Simulation summary

Task: estimate the PBE0-D3(BJ) result for the gas-phase reaction LaCl3(NCMe) → LaCl3 + MeCN (NCMe: acetonitrile) (remark: not checked against measurements).
Answer: bond dissociation enthalpy at 298 K 103.8 kJ/mol and reaction entropy at 298 K and 1 bar 123 J/(mol K)

Task: estimate the ωB97M(2)//PBE0-D3(BJ) result for the gas-phase reaction GaMe2(SiH3) → GaMe(SiH3) + Me (remark: not checked against measurements).
Answer: bond dissociation enthalpy at 298 K 312.8 kJ/mol

Task: estimate the CCSD(T)//PBE0-D3(BJ) result for the gas-phase reaction Zr(NMe2)(OMe)3 → Zr(NMe2)(OMe)2 + OMe (remark: not checked against measurements).
Answer: bond dissociation enthalpy at 298 K 470.1 kJ/mol

Q: What does ωB97M-V//PBE0-D3(BJ) give for the gas-phase reaction WHF5 → WF5 + H (remark: not checked against measurements)?
A: The bond dissociation enthalpy at 298 K is 195.1 kJ/mol, the Gibbs energy of reaction at 298 K and 1 bar is 156 kJ/mol, the Gibbs energy of reaction at 500 K and 1 bar is 130 kJ/mol and the Gibbs energy of reaction at 700 K and 1 bar is 102 kJ/mol.

Q: What does r2SCAN-D4//PBE0-D3(BJ) give for the gas-phase reaction Mo(OMe)5 → Mo(OMe)4 + OMe (remark: not checked against measurements; a ground state's spin is unsure)?
A: The bond dissociation enthalpy at 298 K is 314.4 kJ/mol.

Q: What does r2SCAN-D4//PBE0-D3(BJ) give for the gas-phase reaction SnH(NMe2)3 → SnH(NMe2)2 + NMe2 (remark: not checked against measurements)?
A: The bond dissociation enthalpy at 298 K is 200.3 kJ/mol.

Q: What does r2SCAN-D4//PBE0-D3(BJ) give for the gas-phase reaction TeHPh → TeH + Ph (remark: not checked against measurements; spin-orbit coupling is treated only roughly)?
A: The bond dissociation enthalpy at 298 K is 240.3 kJ/mol.

Q: What does r2SCAN-D4//PBE0-D3(BJ) give for the gas-phase reaction ReMe(CO)5 → ReMe(CO)4 + CO (remark: not checked against measurements)?
A: The bond dissociation enthalpy at 298 K is 165.5 kJ/mol.

Q: What does r2SCAN-D4//PBE0-D3(BJ) give for the gas-phase reaction Ru(hfac)2 → Ru(hfac) + hfac (hfac: hexafluoroacetylacetonato) (remark: not checked against measurements; a ground state's spin is unsure)?
A: The bond dissociation enthalpy at 298 K is 465.4 kJ/mol.

Q: What does PBE0-D3(BJ) give for the gas-phase reaction AlCp3 → AlCp2 + Cp (remark: not checked against measurements)?
A: The bond dissociation enthalpy at 298 K is 261.5 kJ/mol and the reaction entropy at 298 K and 1 bar is 189 J/(mol K).

Q: What does r2SCAN-D4//PBE0-D3(BJ) give for the gas-phase reaction RhH(PF3)4 → RhH(PF3)3 + PF3 (remark: not checked against measurements)?
A: The bond dissociation enthalpy at 298 K is 142.6 kJ/mol.

Q: What does ωB97M-V//PBE0-D3(BJ) give for the gas-phase reaction Si(nBu)(OMe)3 → Si(OMe)3 + nBu?
A: The bond dissociation enthalpy at 298 K is 400.4 kJ/mol, the Gibbs energy of reaction at 298 K and 1 bar is 340 kJ/mol, the Gibbs energy of reaction at 500 K and 1 bar is 297 kJ/mol and the Gibbs energy of reaction at 700 K and 1 bar is 254 kJ/mol.